First-principles data

At the DFT (PBEsol) level, FePt4Zn (P4/mmm) (-4.5% biaxial strain in the (001) plane, other dimensions held) shows a mean distance to the nearest neighbour of 2.574 Å, a shortest distance from Zn to its first shell of neighbours of 2.590 Å and a longest distance from Zn to its first shell of neighbours of 2.621 Å.

According to r²SCAN+D3(BJ), HfSnS4 (P-3m1) (on the lattice of HfTiS4) has a mean distance to the nearest neighbour of 2.521 Å and a mean distance from the Sn site to its 6 nearest neighbours of 2.529 Å.

At the hybrid DFT (HSE06) level, Fr2TiH6 (P-3m1) (on the lattice of Fr2HfH6) shows a mean distance to the nearest neighbour of 2.160 Å and a mean distance from the Ti site to its 6 nearest neighbours of 1.824 Å.

At the DFT (r2SCAN) level, Sn₄ZnSe₂Te₃ (R3m, rhombohedral) (in the unit cell of Sn₄CdSe₂Te₃) shows a mean distance to the nearest neighbour of 2.895 Å and a mean distance from the Zn site to its 6 nearest neighbours of 2.988 Å.

According to r²SCAN+D3(BJ), NbS2 (R-3m) (+4.5% uniaxial strain along [1-100], other dimensions held) has a mean distance to the nearest neighbour of 2.482 Å, a shortest distance from S to its first shell of neighbours of 2.482 Å and a longest distance from S to its first shell of neighbours of 2.502 Å.

At the hybrid DFT (HSE06) level, zincblende ZnSe ([110], [001] shear strain component = +3.6%) shows a mean distance to the nearest neighbour of 2.454 Å, a shortest distance from Zn to its first shell of neighbours of 2.454 Å and a longest distance from Zn to its first shell of neighbours of 2.483 Å.

According to DFT (PBEsol), SrFe₂Se₄ (I4/m, tetragonal) (+2.4% (001) biaxial strain, out-of-plane dimension fixed) has a mean distance to the nearest neighbour of 2.395 Å, a shortest distance from Se to its first shell of neighbours of 2.245 Å and a longest distance from Se to its first shell of neighbours of 2.245 Å.

At the DFT (PBEsol) level, W₂Fe₃Si (P6₃/mmc, hexagonal) (up-up-down spin configuration) shows a mean distance to the nearest neighbour of 2.442 Å.

At the DFT (r2SCAN) level, PtPd₂Zn₆ (C2/m, monoclinic) (-2.25% (001) biaxial strain, out-of-plane dimension fixed) shows a mean distance to the nearest neighbour of 2.546 Å, a shortest distance from Pd to its first shell of neighbours of 2.524 Å and a longest distance from Pd to its first shell of neighbours of 2.824 Å.

According to DFT (PBEsol), RuCu₃Al (I4mm, tetragonal) (in the unit cell of CoCu₃Al) has a mean distance to the nearest neighbour of 2.444 Å and a mean distance from the Ru site to its 14 nearest neighbours of 2.668 Å.

At the DFT (r2SCAN) level, PdAuSn₆ (R3̄, rhombohedral) (in the unit cell of NiAuSn₆) shows a mean distance to the nearest neighbour of 2.653 Å and a mean distance from the Pd site to its 6 nearest neighbours of 2.639 Å.

At the DFT (PBEsol) level, YMn₃Al₃GaO₁₂ (R3̄, rhombohedral) (120° spin structure) shows a mean distance to the nearest neighbour of 1.928 Å.